Simulation summary

Within r2SCAN+D4, Sc4Se3SCl4 (space group P2/c) is found to have a density of 3.34 g/cm³ and an energy above competing phases of 12 meV/atom. Within r2SCAN+rVV10, AlCsIn2K2Se6 (space group I4cm) is found to have a density of 4.53 g/cm³, an energy above competing phases of 30 meV/atom and a cohesive energy of 3.50 eV/atom. BrF3Nb4O22Ta6 (space group P1) was studied in r2SCAN+D4, where its density equals 5.95 g/cm³, its energy above competing phases equals 83 meV/atom and its states at Fermi level equals 0.19 per eV per atom. AgCaFS (space group Pcca) was studied in r2SCAN+rVV10, where its density equals 4.87 g/cm³. Co3Y (space group R-3m) was studied in r²SCAN, where its density equals 7.51 g/cm³, its energy above competing phases equals 42 meV/atom, its cohesive energy equals 4.66 eV/atom and its states at Fermi level equals 0.88 per eV per atom. Ta3Mo2Si2N8 (space group P63/mmc) was studied in r²SCAN, where its density equals 9.44 g/cm³, its energy above competing phases equals 104 meV/atom, its cohesive energy equals 6.54 eV/atom and its states at Fermi level equals 0.10 per eV per atom. C2Nd24O35 (space group P-1) was studied in r²SCAN, where its density equals 7.07 g/cm³ and its energy above competing phases equals 26 meV/atom. Within r²SCAN, Sc2HfZr6N9 (space group P-31m) is found to have a density of 7.34 g/cm³, an energy above competing phases of 11 meV/atom, a cohesive energy of 7.11 eV/atom and a states at Fermi level of 0.28 per eV per atom. MgNiPt4Zn4 (space group P-1) was studied in r²SCAN, where its density equals 13.39 g/cm³, its energy above competing phases equals 20 meV/atom, its cohesive energy equals 4.10 eV/atom and its states at Fermi level equals 0.24 per eV per atom. Within HSE06, Cu2Ni2SnZn3 (space group P63/mmc) is found to have a density of 8.50 g/cm³ and an energy above competing phases of 48 meV/atom. Within r²SCAN, TiCuGe (space group I4/mmm) is found to have a density of 7.05 g/cm³, an energy above competing phases of -39 meV/atom, a cohesive energy of 4.64 eV/atom and a states at Fermi level of 0.31 per eV per atom. Pt8Sn (space group P-31m) was studied in r²SCAN, where its density equals 19.72 g/cm³, its cohesive energy equals 5.57 eV/atom and its states at Fermi level equals 1.127 per eV per atom. Al6Re (space group Cmcm) was studied in r²SCAN, where its density equals 5.17 g/cm³, its energy above competing phases equals 16 meV/atom, its cohesive energy equals 4.35 eV/atom and its states at Fermi level equals 0.20 per eV per atom. Experimentally, Al6Re (Cmcm) has a density of 5.1 g/cm³ (X-ray). Within r²SCAN, RbLiBaCaH6 (space group F-43m) is found to have a density of 2.95 g/cm³ and a cohesive energy of 2.54 eV/atom. Within r²SCAN, CrB-type YCo (space group Cmcm) is found to have a density of 5.87 g/cm³, an energy above competing phases of 17 meV/atom, a cohesive energy of 4.52 eV/atom and a states at Fermi level of 0.26 per eV per atom. Ni6Tm3Zn2 (space group Im-3m) was studied in r²SCAN, where its density equals 9.86 g/cm³, its energy above competing phases equals -16 meV/atom and its states at Fermi level equals 0.39 per eV per atom.